First-principles data

compound & space group & case & theory & surface energy per unit area [J/m2] \\
\hline
ordered Hg0.5Cd0.5S(10-10) slab & P63mc, #186 & 7.2 Å thick & PET-OMat-S+D3(BJ) (machine-learned potential) & 0.46 \\